Simulation summary

Formula  Symmetry  Theory  Field gradient Vzz (B) [×10²¹ V/m²]  Field gradient's asymmetry (B)  Quadrupole coupling size (B) [MHz]  Highest NQR line (B) [MHz]
BaFe2O(BO3)2  R32  r2SCAN+U  2.63  0.00  2.58  1.29